First-principles data

Crystal; Space group; Method; Bulk modulus [GPa]
enargite-type Cu₃PSe₄; -; r2SCAN+rVV10; 76
NaInS₂; I4̄2d; r2SCAN meta-GGA; 31
Fe7In(PO4)8; P1; r2SCAN+U; 7
Ba₃CoO₅; I4/mcm; r2SCAN+U; 78
BaLaO; P4/nmm; r2SCAN meta-GGA; 22
MgZr₃N; Cmcm; r2SCAN meta-GGA; 105
TlDy₆S₄; C2/m; r2SCAN meta-GGA; 78
Zn2Sn2Sb3P; C2; r2SCAN meta-GGA; 53
NaV₂O₄; C2/c; r2SCAN meta-GGA; 84
MnFeAl₁₂; Amm2; r2SCAN meta-GGA; 104
AgMgGaTe₃; Cm; r2SCAN meta-GGA; 42
Zr₃Nb₂Ge₃; P6₃/mcm; r2SCAN+rVV10; 151
Na2ZrGeO5; P21/c; r2SCAN meta-GGA; 101
AgBC4N4; P-43m; r2SCAN meta-GGA; 37
Ag2MoBr6; R-3; r2SCAN+rVV10; 23
Hg₈Bi; P1̄; DFT-LDA; 50
Nd₃GeTe₂; Fddd; r2SCAN+rVV10; 63
Ca₂Pd₆Sb; C2/m; r2SCAN meta-GGA; 107
Na₂GeS₃; P2₁/c; r2SCAN meta-GGA; 21
Cu12AuO4(PO4)3; Cm; r2SCAN meta-GGA; 66
Hf₄GaC₂; R3̄m; r2SCAN meta-GGA; 149
Sc₃GeTe₂; P3̄m1; r2SCAN+rVV10; 71
Hf₄Fe₃Cu; P4/mmm; r2SCAN meta-GGA; 143
La₃Ni₃Si₇; Amm2; r2SCAN meta-GGA; 115